Computed values

alpha-quartz GeO2 (space group P3121), S on O's site, charge +1, spin 1/2, about C1 symmetry, nucleus: Ge with 3 O at 1.72 Å and 1 S at 2.26 Å, 2.26 Å from the atom with the most spin, mean of 2 alike
functional: HSE06 hybrid DFT
remark: a lower, rearranged state exists
quadrupole coupling eQVzz/h of ⁷³Ge: -50.0 MHz
field-gradient asymmetry η: 0.23
net spin on the atom (in its Voronoi cell): -0.003 electrons
net s spin on the atom (in its PAW sphere): -0.003 electrons
net p spin on the atom (in its PAW sphere): -0.009 electrons